ZrNiGe2 (space group Pmn21, orthorhombic), (100) surface, 5.9 Å thin film; GGA-PBEsol; work function φ 4.24 eV
ordered GeS0.5Te0.5 (space group Cm, monoclinic), (010) surface, 9.9 Å thin film; GGA-PBEsol; mean nearest-neighbor separation 2.509 Å; extent of the slab's atomic coordinates along the surface normal 8.136 Å; shortest interatomic distance 2.285 Å
SnSi2Ge3 (space group I-4m2, tetragonal); GGA-PBEsol; minimum optical phonon frequency ω_min at the Γ point (imaginary modes negative) 57.87 cm^-1
HfZr2NbN4 (space group P-6m2, hexagonal), B_N defect (next to 3 Nb and 3 Zr), substituted fraction x = 1/16; GGA-PBE (remark: doubtful: it includes the strain energy of another functional's geometry); energy of substitution 1.82 eV
KCu4As2 (space group R-3m, rhombohedral), Sn_As defect, substituted fraction x = 1/8; GGA-PBE; electronic DOS in a window of about ±0.4 eV centered on the Fermi energy 0.273 states/eV per atom
L10 PdPt, (110) surface, 9.7 Å thin film; r²SCAN; work function φ 5.37 eV
R-manganese(IV) oxide, (001) surface, 9.2 Å thin film; GGA-PBEsol (remark: not the ground state); electron affinity (EA) 6.19 eV [measured: MnO2 (β, P42/mnm): electron affinity = 5.29 eV (pyrolytic, n-type, high vacuum after heat treatment)]
CoNi2Si6 (space group P-3m1, trigonal), (10-10) surface, 6.6 Å thin film; GGA-PBEsol; mean nearest-neighbor separation 2.275 Å; extent of the slab's atomic coordinates along the surface normal 5.373 Å; shortest interatomic distance 2.235 Å